Compound & Space group & Theory & Electron band mass [mₑ] \\
\hline
Ag2SO4 & Ccce & r²SCAN+D4 & 0.59 \\
VFeP & F-43m & PBE & 0.48 \\
LiCaSb & Pnma & r2SCAN & 0.50 \\
ZnBe$_2$N$_2$ & I4/mmm & r2SCAN & 0.55 \\
Hg2GeO4 & Fddd & r²SCAN+rVV10 & 0.40 \\
CaTeO3 & Pnma & r²SCAN, without spin-orbit coupling & 1.49 \\
tetragonal BaO$_2$ & I4/mmm & r2SCAN & 0.57 \\
hexagonal ZnIn$_2$S$_4$ & P3m1 & r²SCAN+rVV10 & 0.19 \\
Cs$_2$NiO$_2$ & I4/mmm & r²SCAN+rVV10 & 44.24 \\
SbSBr & Pmmn & r²SCAN+D4 & 0.12 \\
Li$_3$CuCl$_4$ & I4/mmm & r²SCAN+rVV10 & 0.55 \\
Li$_2$GeO$_3$ & Cmc2$_1$ & r2SCAN & 0.54 \\
LuSc(BO3)2 & P21/c & r2SCAN & 2.57 \\
cubic TlCdF$_3$ & - & r2SCAN & 0.62 \\
Ag$_3$BiO$_3$ & I4$_1$ & r2SCAN & 1.60 \\
AgFeSe$_2$ & P$\bar{4}$m2 & r2SCAN & 2.40 \\
RhSbS & P2$_1$3 & r²SCAN+rVV10 & 2.27 \\
Mn$_2$ZnAs$_2$ & P4$_2$/nmc & r2SCAN & 1.19 \\
Ca$_2$RuH$_6$ & Fm$\bar{3}$m & r2SCAN & 0.72 \\
KMn$_2$PSe & I4mm & r²SCAN+rVV10 & 1.63 \\
K$_2$Pb$_2$O$_3$ & R32 & r2SCAN & 0.57 \\
YAgS$_2$ & I4$_1$/amd & r2SCAN & 0.30 \\
Zn$_3$BeTe$_4$ & I$\bar{4}$2m & r2SCAN & 0.22 \\
GaGeSe & P6$_3$mc & r²SCAN+rVV10 & 0.11 \\